MS1 run on Ge8 S3 Se3 Te2 [Cm], atomically thin sheet, layer count 2 finished: calculated electronic band gap = 0.9 eV
revTPSS run on Al3 As2 In1 N1 P1 [Pmm2] finished: calculated electronic band gap = 0.3 eV
HSE06 run on Fe2 Ge1 O5 [Cmcm], (001) surface, 14.2 Å thin film finished: calculated electronic band gap = 1.9 eV
HSE06 run on Al5 Ga6 In1 Zn4 [C2/m] finished: calculated electronic band gap = 0.0 eV
HISS run on As2 In5 N1 P2 [Cm], (010) surface, 8.2 Å thin film finished: calculated electronic band gap = 1.8 eV
CAM-B3LYP run on InAl4P2Sb3 [Cm] finished: calculated electronic band gap = 4.4 eV
r²SCAN run on Mo2 Pd6 Pt1 [C2/m] finished: calculated electronic band gap = 0.0 eV
HSE12s run on As1 Fe5 [Cmmm], (010) surface, 5.9 Å thin film finished: calculated electronic band gap = 0.0 eV
HSE06 run on N3 Sc1 Zr2, film with its surfaces parallel to the (10-10) planes, t_film ≈ 11 Å, surface ∥ parent {211}_cubic, outermost N → P finished: calculated electronic band gap = 0.0 eV
HSE06 run on Sr5Se4Te [I4/m], (001) surface, 12.6 Å film finished: calculated electronic band gap = 3.0 eV
HSE06 run on Cr1 Pd8 [I4/mmm], (100) surface, 12.3 Å thin film (remark: not the ground state) finished: calculated electronic band gap = 0.0 eV
TPSSh run on Ag1 Ca1 In1 Mg1 Se4 [I-4] finished: calculated electronic band gap = 2.1 eV